Computed values

When a shorted capacitor of polar (Pca21) Hf0.5Zr0.5O2 (111) between Ag(111) electrodes (6 cation planes thick, ordered alloy, fcc Ag strained to fit the film, abrupt single-domain model, polarization counted from cubic fluorite, planes counted from the interface that the polarization points away from) is calculated with r2SCAN+rVV10 (remark: not checked against measurements; the electrode is strained by up to 6.6%; an electrode reconstructed), the density of states at the Fermi level in cation plane 1 is 0.017 per eV per cation, the density of states at the Fermi level in cation plane 2 is 0.0011 per eV per cation, the density of states at the Fermi level in cation plane 3 is 6e-05 per eV per cation, the density of states at the Fermi level in cation plane 4 is 0.00015 per eV per cation, the density of states at the Fermi level in cation plane 5 is 0.0029 per eV per cation and the density of states at the Fermi level in cation plane 6 is 0.075 per eV per cation.

We ran r2SCAN+rVV10 on a metal-ferroelectric-metal stack of (001)-oriented Pca2_1 HfO2 and Co-terminated CoSi2(001) at zero bias (8 cation planes thick, fluorite-type CoSi2 strained to fit the film, abrupt single-domain model, polarization counted from cubic fluorite, planes counted from the interface that the polarization points away from) (remark: not checked against measurements; the electrode is strained by up to 5.6%) and found that its density of states at the Fermi level in cation plane 1 is 0.044 per eV per cation, its density of states at the Fermi level in cation plane 2 is 0.0032 per eV per cation, its density of states at the Fermi level in cation plane 3 is 0.00028 per eV per cation, its density of states at the Fermi level in cation plane 4 is 2e-05 per eV per cation, its density of states at the Fermi level in cation plane 5 is 2.4e-05 per eV per cation and its density of states at the Fermi level in cation plane 6 is 0.00038 per eV per cation.

When a shorted capacitor of tetragonal (P4mm) PbTiO3 (001) between Pt(001) electrodes (17 cation planes thick, ending in TiO2, fcc Pt strained to fit the film, abrupt single-domain model, with Sn in place of all the outermost cations at its top interface, polarized toward the top interface, planes counted from the interface that the polarization points away from) is calculated with r2SCAN+rVV10 (remark: not checked against measurements), the density of states at the Fermi level in cation plane 1 is 0.036 per eV per cation, the density of states at the Fermi level in cation plane 2 is 0.0029 per eV per cation, the density of states at the Fermi level in cation plane 3 is 0.00061 per eV per cation, the density of states at the Fermi level in cation plane 4 is 7.4e-05 per eV per cation, the density of states at the Fermi level in cation plane 5 is 1.9e-05 per eV per cation and the density of states at the Fermi level in cation plane 6 is 1.1e-05 per eV per cation.

We ran r2SCAN+rVV10 on a shorted capacitor of wurtzite AlN (0001) between O-ended IrO2(101) electrodes (8 cation planes thick, rutile IrO2 strained to fit the film, single domain, planes counted from the interface that the polarization points away from) (remark: not checked against measurements; an electrode reconstructed; an interface reacted) and found that its density of states at the Fermi level in cation plane 1 is 0.0077 per eV per cation, its density of states at the Fermi level in cation plane 2 is 0.00051 per eV per cation, its density of states at the Fermi level in cation plane 3 is 6.5e-05 per eV per cation, its density of states at the Fermi level in cation plane 4 is 1.1e-05 per eV per cation, its density of states at the Fermi level in cation plane 5 is 2.5e-05 per eV per cation and its density of states at the Fermi level in cation plane 6 is 0.00023 per eV per cation.